crystal & symmetry & case & theory & remark & result & measured \\
\hline
orthorhombic MgVO$_{3}$ & #63 & +1.6% (100) biaxial strain, out-of-plane dimension fixed & revTPSS & - & magnetic moment per atom 0.20 μ_B/atom & - \\
tetragonal Sc$_{2}$SbSe & #123 & - & LDA & - & compression modulus 85 GPa & - \\
V2Au & P-1 & - & HISS & - & density of electronic states g(E) within roughly 0.4 eV on either side of the Fermi level 0.527 states/eV per atom & - \\
trigonal Rb$_{3}$HCl$_{2}$ & #164 & - & GAM & - & volume 33.9 Å³ per atom & - \\
tetragonal CaCuGa$_{6}$ & #123 & - & BLYP & - & density of electronic states g(E) within roughly 0.2 eV on either side of the Fermi level 0.207 states/eV per atom & - \\
tetragonal LaPt$_{3}$Ga$_{4}$ & #123 & - & HSE06 & - & lowest optical-branch frequency at the BZ center (negative for an imaginary mode) 52.06 1/cm & - \\
tetragonal CaNi$_{4}$SiP$_{2}$ & #123 & - & PET-OMat-S (machine-learned potential) & - & G$_{VRH}$ 64.44 GPa; modulus of elasticity (Hill average) 165.9 GPa; second-order elastic constant C$_{11}$ 235.8 GPa; second-order elastic constant C$_{12}$ 67.39 GPa; second-order elastic constant C$_{13}$ 90.01 GPa; second-order elastic constant C$_{33}$ 205.0 GPa & - \\
tetragonal TiMoCo$_{6}$ & #123 & - & PBEsol+SOC & - & density of electronic states g(E) within roughly 0.2 eV on either side of the Fermi level 0.960 states/eV per atom & - \\
Cs2RbWO3F3 & R3 & - & PBEsol & - & G$_{VRH}$ 14.53 GPa; modulus of elasticity (Hill average) 38.22 GPa; second-order elastic constant C$_{11}$ 53.35 GPa; second-order elastic constant C$_{12}$ 22.85 GPa; second-order elastic constant C$_{13}$ 27.82 GPa; second-order elastic constant C$_{33}$ 46.64 GPa & - \\
cubic TiNb & #227 & - & BEEF-vdW & without LO-TO splitting & highest-frequency Γ mode without LO–TO splitting 224 1/cm & - \\
cubic AgSnSb & #216 & - & PBEsol & - & E$_{form}$ 0.03 eV atom⁻¹ & - \\
orthorhombic BaSrLa$_{2}$Au$_{8}$ & #71 & - & PET-MAD-S 1.6 (machine-learned potential) & - & lowest optical-branch frequency at the BZ center (negative for an imaginary mode) 31.57 1/cm & - \\
Ca2AlGaO5 & Cm & - & r2SCAN & - & effective mass of electrons 0.42 mₑ & - \\
CsAcSSe & R3m & - & LAK & - & volume 38.0 Å³ per atom & - \\
orthorhombic Al$_{2}$NP & #31 & under biaxial strain of -1.5% in the (001) plane & TPSS & - & computed direct gap E$_{g}$,dir 0.327 eV & - \\
rhombohedral Sr$_{2}$TeBr$_{2}$ & #166 & - & LDA & - & compression modulus 21 GPa & - \\
tetragonal La$_{2}$CoIrGe$_{2}$ & #115 & - & PET-OMat-S (machine-learned potential) & - & volume 21.7 Å³ per atom & - \\
CoNiAg & I4mm & - & r2SCAN & without LO-TO splitting & highest-frequency Γ mode without LO–TO splitting 258 1/cm & - \\
orthorhombic SiTe (silicon monotelluride) & #36 & -3% (010) biaxial strain, out-of-plane dimension fixed & GW (G0W0 from r2SCAN) & - & computed band-gap energy 1.05 eV & unstrained SiTe (amorphous): optical gap = 1.24 eV (mobility edge to mobility edge transition, pump-probe reflectivity) \\
hexagonal HfMnGe & #189 & - & PET-OMat-S (machine-learned potential) & - & volume 15.9 Å³ per atom & - \\
tetragonal Rh$_{2}$IrSb & #139 & - & PBEsol & without LO-TO splitting & highest-frequency Γ mode without LO–TO splitting 206 1/cm & - \\
NaCu2Ag3Cl6 & C2 & - & HSE06 & doubtful: it includes the strain energy of another functional's geometry & excess enthalpy over a mechanical mixture of P$\bar{4}$m2 CuAgCl$_{2}$ and P$\bar{4}$m2 NaAgCl$_{2}$ -1.642 meV/atom & - \\
Mg6Ga2N & Fm-3m & - & r2SCAN+D4 & - & computed band-gap energy 0.00 eV & - \\
hexagonal ZrGa$_{2}$ & #191 & +1.5% shear deformation between [0001] and [11$\bar{2}$0] & HSE06 & - & computed band-gap energy 0.00 eV & - \\
Ba2ZnGa & P4/mmm & - & PET-OMat-S (machine-learned potential) & - & volume 35.0 Å³ per atom & - \\
orthorhombic Ti$_{3}$GeO$_{8}$ & #47 & - & r2SCAN+D3(BJ) & - & E$_{form}$ -2.96 eV atom⁻¹ & - \\
rhombohedral In$_{2}$Al$_{3}$N$_{3}$P$_{2}$ & #160 & lattice parameters set to Ga$_{2}$Al$_{3}$N$_{3}$P$_{2}$ values & PET-OMAD-S (machine-learned potential) & - & lowest optical-branch frequency at the BZ center (negative for an imaginary mode) -30.00 1/cm & - \\
In2GaN3 & P-3m1 & -2% biaxial strain in the (0001) plane & PBEsol & without LO-TO splitting & highest-frequency Γ mode without LO–TO splitting 585 1/cm & - \\
orthorhombic Mo$_{2}$TaNbC$_{4}$ & #47 & - & PBEsol & without LO-TO splitting & highest-frequency Γ mode without LO–TO splitting 697 1/cm & - \\
monoclinic ordered Hf$_{0.5}$Zr$_{0.5}$O$_{2}$ & #13 & - & PET-OMAD-S (machine-learned potential) & - & G$_{VRH}$ 20.84 GPa; modulus of elasticity (Hill average) 60.18 GPa; ν$_{H}$ 0.444; longitudinal sound velocity v$_{l}$ (polycrystalline) 5.586 km/s; aggregate shear-wave velocity V$_{S}$ 1.776 km/s; Debye temperature from elastic constants 249.9 K & - \\
rhombohedral Y$_{2}$Co$_{3}$Al & #166 & - & MS-B86bl & - & E$_{form}$ -0.22 eV atom⁻¹ & - \\
orthorhombic ZnSiSb$_{2}$ & #33 & - & r2SCAN & - & harmonic mean of the directional hole effective masses 0.146 mₑ & - \\